DFT results

With r²SCAN molecular dynamics, we obtain for one impact of a neutral 6.8 eV Xe atom on bare Pt(111) slab (incident at 30° from the normal, on a line that passes 1.00 Å from Pt at the top and 1.90 Å from Pt at the top, slab at 0 K, depths below the host's highest atom, negative above it) (remark: one trajectory, not a mean) a projectile depth at 118.4 fs of -1.67 Å, a projectile depth at 160.4 fs of -1.96 Å, a projectile depth at 196.4 fs of -2.41 Å, a projectile depth at 232.4 fs of -2.90 Å, a projectile depth at 304.4 fs of -3.90 Å and a projectile depth at 340.4 fs of -4.38 Å.

With r²SCAN molecular dynamics, we obtain for one impact of a neutral 5 eV Cl atom on clean Si(100) (p(2×2), buckled dimers) (incident along the normal, aimed at a point 0.1 Å from the highest Si atom, on a line that passes 0.10 Å from Si at the top and 1.82 Å from Si 1.4 Å below the top, slab at 0 K, depths below the host's highest atom, negative above it) (remark: one trajectory, not a mean) a projectile depth at 1.3 fs of -3.78 Å, a projectile depth at 12.4 fs of -3.15 Å, a projectile depth at 22.8 fs of -2.51 Å, a projectile depth at 32.3 fs of -1.88 Å, a projectile depth at 38.6 fs of -1.54 Å and a projectile depth at 67.6 fs of -1.28 Å.

Calculations on one impact of a neutral 15 eV He atom on bare W(100) slab (incident along the normal, on a line that passes 1.45 Å from W at the top and 1.70 Å from W at the top, slab at 0 K, depths below the host's highest atom, negative above it) with r²SCAN molecular dynamics (remark: one trajectory, not a mean) yield a projectile depth at 17 fs of 0.53 Å, a projectile depth at 18.9 fs of 0.49 Å, a projectile depth at 27.5 fs of -0.32 Å, a projectile depth at 33.5 fs of -1.14 Å, a projectile depth at 41.7 fs of -2.51 Å and a projectile depth at 47 fs of -3.44 Å.

Calculations on one impact of a neutral 5 eV Ar atom on graphite(0001) slab (incident at 45° from the normal, on a line that passes 1.90 Å from C at the top and 1.47 Å from C at the top, slab at 0 K, depths below the host's highest atom, negative above it) with r²SCAN molecular dynamics (remark: one trajectory, not a mean) yield a projectile depth at 1.3 fs of -3.41 Å, a projectile depth at 15.6 fs of -2.91 Å, a projectile depth at 28.6 fs of -2.49 Å, a projectile depth at 44.2 fs of -2.12 Å, a projectile depth at 49.4 fs of -2.05 Å and a projectile depth at 62.4 fs of -2.02 Å.

Calculations on one impact of a neutral 25 eV Ar atom on rearranged form of amorphous Si3N4 with NH2 and NH (incident along the normal, on a line that passes 1.32 Å from N 3.1 Å below the top and 1.86 Å from N 2.8 Å below the top, slab at 0 K, depths below the host's highest atom, negative above it) with r²SCAN molecular dynamics (remark: one trajectory, not a mean; a learned potential made the glass) yield a projectile depth at 35.3 fs of 2.41 Å, a projectile depth at 53.1 fs of 2.43 Å, a projectile depth at 82.7 fs of 1.64 Å, a projectile depth at 112.5 fs of 0.78 Å, a projectile depth at 143.8 fs of -0.21 Å and a projectile depth at 175 fs of -1.27 Å.

Calculations on one impact of a neutral 5 eV Cl atom on monoclinic HfO2(-111) after fluorination to a coverage of 18.3 F/nm² (incident along the normal, on a line that passes 1.14 Å from F 1.0 Å above the top and 1.30 Å from Hf 0.5 Å below the top, slab at 0 K, depths below the host's highest atom, negative above it) with r²SCAN molecular dynamics (remark: one trajectory, not a mean) yield a projectile depth at 93.8 fs of -1.32 Å, a projectile depth at 129.8 fs of -1.64 Å, a projectile depth at 171.8 fs of -2.05 Å, a projectile depth at 213.8 fs of -2.61 Å, a projectile depth at 255.8 fs of -3.21 Å and a projectile depth at 294.8 fs of -3.80 Å.

Calculations on one impact of a neutral 25 eV Ar atom on rearranged form of amorphous SiO2 with F (incident along the normal, aimed at a point 0.1 Å from the middle of the widest gap between the top atoms, on a line that passes 1.84 Å from F 0.5 Å below the top and 1.56 Å from O 1.2 Å below the top, slab at 0 K, depths below the host's highest atom, negative above it) with r²SCAN molecular dynamics (remark: one trajectory, not a mean; a learned potential made the glass) yield a projectile depth at 1.2 fs of -2.16 Å, a projectile depth at 7.1 fs of -1.51 Å, a projectile depth at 13 fs of -0.87 Å, a projectile depth at 19.2 fs of -0.22 Å, a projectile depth at 25.8 fs of 0.42 Å and a projectile depth at 32.8 fs of 1.03 Å.

Calculations on one impact of a neutral 25 eV Xe atom on monolayer of MoS2 (incident along the normal, on a line that passes 1.44 Å from S at the top and 1.89 Å from S at the top, slab at 0 K, depths below the host's highest atom, negative above it) with r²SCAN molecular dynamics (remark: one trajectory, not a mean) yield a projectile depth at 65.5 fs of -0.56 Å, a projectile depth at 108 fs of -0.10 Å, a projectile depth at 184.4 fs of -0.98 Å, a projectile depth at 205.6 fs of -1.56 Å, a projectile depth at 226.4 fs of -2.20 Å and a projectile depth at 265.9 fs of -3.48 Å.